amorphous SiO₂ with a surface OH concentration of 4.1 per nm², reaction O-H* + O-Hf(NEtMe)3* → (O)2Hf(NEtMe)2* + HNEtMe (later ligand exchange; following O-H* + Hf(NEtMe)4 → O-Hf(NEtMe)3* + HNEtMe; the grafted Hf is bonded to one O of the surface), in-plane supercell area 1.45 nm²; HSE06-D3(BJ)//r2SCAN+rVV10 (remark: r2SCAN+rVV10 missed its lab check on barriers; may be largely strain; one patch of a glass that a learned potential made); energy barrier: 0.15 eV; backward barrier from the adsorbed products: 0.79 eV; overall kinetic barrier for reaction and desorption (largest cumulative climb between any state and a later one): 0.53 eV